Calculated properties

compound	symmetry	system	functional	DOS within ~0.4 eV of E$_F$ [states/eV per atom]
tetragonal BaCa$_2$LaNi	No. 123	neutral nickel monovacancy, calculated in a cell of 30 atoms	r2SCAN+rVV10	0.933